- isolated system of one neutral gallium atom and one neutral xenon atom, collision: head-on, energy: CM frame, electronic state: lowest found: scalar-relativistic ωB97M-V (remark: not checked against measurements) r_min at 1000 eV 0.657 Å, r_min at 3000 eV 0.4656 Å
- SiCl₂I₂(ads) → SiCl₂I(ads) + I(ads) on Si-terminated TaSi₂(101̄2): rev-vdW-DF2 (remark: not checked against measurements; the surface itself rearranges) reaction energy with each species adsorbed separately -1.68 eV
- N(CH₃)₂* + N₂H₄* → HN(CH₃)₂* + NH₂NH* on HfN(100) (Hf/N termination): harmonic transition-state theory on r2SCAN+rVV10//rev-vdW-DF2 (remark: the same calculation in rev-vdW-DF2 missed its lab check on barriers; the program warned about an electronic state; a lower minimum than the products' lies just after the saddle) log10 of the reverse rate constant in s⁻¹ at 300 °C, per site at unit coverages 11.2
- gaseous SiBr3: PBE0-D3(BJ) dipole moment of the molecule, μ 0.37 D, energy of the highest occupied molecular orbital -6.87 eV, calculated ε_LUMO − ε_HOMO 3.21 eV, E_ZPVE 9.7 kJ mol⁻¹, S⦵(298 K) 354 J/(mol K), harmonic ν̃ of the most intense IR band 467 cm-1
- cubic BAs (space group F4̄3m), Mo_{B} center, charge state -1: r2SCAN + T-matrix (remark: not checked against measurements) frequency of resonant phonon scattering 3.1 THz
- the gas-phase reaction Ti(NMe2)3(NEt2) → Ti(NHEt)(NMe2)3 + C2H4: CCSD(T)//PBE0-D3(BJ) (remark: not checked against measurements) reaction enthalpy ΔH_r at T = 298 K 78.3 kJ mol⁻¹
- a free-standing (110) film of 8 cation layers cut from polar orthorhombic (Pca21) Hf0.5Zr0.5O2, polar axis c, Hf and Zr in alternate planes, with 3 HCl taken up on each face per 37 Å² cell: r2SCAN+rVV10 (remark: not checked against measurements) relative change in interlayer spacing from the bulk value for cation layers 1 and 2 (layer 1 at the surface, mean of the two faces) 7.5 %, relative change in interlayer spacing from the bulk value for cation layers 2 and 3 (layer 1 at the surface, mean of the two faces) -3.2 %, relative change in interlayer spacing from the bulk value for cation layers 3 and 4 (layer 1 at the surface, mean of the two faces) 3.9 %, relative change in interlayer spacing from the bulk value for cation layers 4 and 5 (layer 1 at the surface, mean of the two faces) -1.7 %
- a-InGaZnO₄ obtained at a quenching rate of 270 K ps⁻¹, O vacancy (charge +1; the missing O was bonded to 1 In and 2 Zn; nearest metals Zn at 1.9 Å, Zn at 2.0 Å, In at 2.7 Å, Ga at 3.6 Å and Zn at 3.6 Å): r²SCAN (remark: not checked against measurements; a learned potential made the glass; this form is never the stable one in HSE06) In, Ga and H hyperfine-induced ESR width (SD of the full spectrum about its centre) 11.6 mT, second-moment width √M_2 of the full In, Ga and H ESR hyperfine envelope omitting the nucleus with the largest share of M_2 9.5 mT, PR_spin (fraction of cell, ≈170 atoms) 0.052